Calculated properties

clean Cu(111) surface, inhibitor layer of tris(dimethylamino)(methyl)silane (bound by SiMe(NMe2)3 → SiC7H20N3* + ½ H2), simulation cell cross-section 1.48 nm² / optB88-vdW//r²SCAN+rVV10 (remark: r2SCAN+rVV10 missed its lab check on layers' densities and losses; this layer may not form) / differential adsorption reaction energy per molecule, 0 → 0.7 molecules/nm² (negative = exothermic) 0.15 eV / differential adsorption reaction energy per molecule, 0.7 → 1.3 molecules/nm² (negative = exothermic) -0.67 eV
clean monoclinic HfO2(001), ordered monolayer of the thiol C11H24S (R-SH → RS* + H*, R = undecyl, H* on a surface anion) / BEEF-vdW on rev-vdW-DF2 geometries (remark: not checked against measurements; a small difference, which magnifies errors; at one density or more, includes a rearrangement of the surface) / incremental reaction energy per added molecule (2.53 → 3.79 nm⁻², negative if exothermic) -1.3 eV
a-Al2O3 with a surface OH coverage of 7.2 per nm², inhibitor layer of methanesulfonic acid (bound by MeSO3H + OH* → CH3SO3* + H2O), simulation cell cross-section 1.11 nm² / ωB97M-V//r²SCAN+rVV10 (remark: r2SCAN+rVV10 missed its lab check on layers' densities and losses; one patch of a glass that a learned potential made; the slab has a lower form) / differential adsorption reaction energy per molecule, 0 → 0.9 molecules/nm² (negative = exothermic) -1.51 eV / differential adsorption reaction energy per molecule, 0.9 → 1.8 molecules/nm² (negative = exothermic) -1.25 eV / differential adsorption reaction energy per molecule, 1.8 → 2.7 molecules/nm² (negative = exothermic) -0.76 eV / differential adsorption reaction energy per molecule, 2.7 → 3.6 molecules/nm² (negative = exothermic) -0.83 eV / differential adsorption reaction energy per molecule, 3.6 → 4.5 molecules/nm² (negative = exothermic) 0.04 eV
clean W(110) surface, inhibitor layer of HCOOH (bound by HCOOH → CHO2* + ½ H2), simulation cell cross-section 1.48 nm² / r²SCAN+rVV10 (remark: this method missed its lab check on layers' densities and losses) / differential adsorption reaction energy per molecule, 4.7 → 6.1 molecules/nm² (negative = exothermic) -2.53 eV / differential adsorption reaction energy per molecule, 6.1 → 6.7 molecules/nm² (negative = exothermic) -2.16 eV
bare Ru(0001), inhibitor layer of butanal (bound by butanal → C4H7O* + ½ H2), 1.57 nm² cell / optB88-vdW//r²SCAN+rVV10 (remark: r2SCAN+rVV10 missed its lab check on layers' densities and losses) / differential adsorption reaction energy per molecule, 0 → 0.6 molecules/nm² (negative = exothermic) -1.27 eV / differential adsorption reaction energy per molecule, 0.6 → 1.3 molecules/nm² (negative = exothermic) -1.21 eV / differential adsorption reaction energy per molecule, 1.3 → 1.9 molecules/nm² (negative = exothermic) -1.35 eV / differential adsorption reaction energy per molecule, 1.9 → 2.5 molecules/nm² (negative = exothermic) -1.19 eV / differential adsorption reaction energy per molecule, 2.5 → 3.2 molecules/nm² (negative = exothermic) -0.98 eV / differential adsorption reaction energy per molecule, 3.2 → 3.8 molecules/nm² (negative = exothermic) -0.97 eV
clean Mo(110) surface, inhibitor layer of phenol (bound by phenol → C6H5O* + ½ H2), simulation cell cross-section 1.54 nm² / r²SCAN+rVV10 (remark: this method missed its lab check on layers' densities and losses; its electronic state is in doubt) / differential adsorption reaction energy per molecule, 2.6 → 3.3 molecules/nm² (negative = exothermic) -0.08 eV
bare TiN(100) surface, inhibitor layer of 1,3-dimethylimidazol-2-ylidene (bound by IMe → C5H7N2* + ½ H2), simulation cell cross-section 1.78 nm² / RPBE//r²SCAN+rVV10 (remark: r2SCAN+rVV10 missed its lab check on layers' densities and losses) / differential adsorption reaction energy per molecule, 0 → 0.6 molecules/nm² (negative = exothermic) -0.13 eV / differential adsorption reaction energy per molecule, 0.6 → 1.1 molecules/nm² (negative = exothermic) 0.15 eV / differential adsorption reaction energy per molecule, 1.1 → 1.7 molecules/nm² (negative = exothermic) -0.12 eV / differential adsorption reaction energy per molecule, 1.7 → 2.2 molecules/nm² (negative = exothermic) 0.30 eV / differential adsorption reaction energy per molecule, 2.2 → 2.8 molecules/nm² (negative = exothermic) -0.01 eV / differential adsorption reaction energy per molecule, 2.8 → 3.4 molecules/nm² (negative = exothermic) 1.61 eV
a-SiO2 with a surface OH coverage of 4.1 per nm², inhibitor layer of (3-aminopropyl)triethoxysilane (bound by APTES + H* → SiC7H18NO2* + C2H6O), simulation cell cross-section 1.45 nm² / r²SCAN+rVV10 (remark: this method missed its lab check on layers' densities and losses; one patch of a glass that a learned potential made; the slab has a lower form) / differential adsorption reaction energy per molecule, 0 → 0.7 molecules/nm² (negative = exothermic) -1.39 eV / differential adsorption reaction energy per molecule, 0.7 → 1.4 molecules/nm² (negative = exothermic) -1.30 eV / differential adsorption reaction energy per molecule, 1.4 → 2.1 molecules/nm² (negative = exothermic) -0.19 eV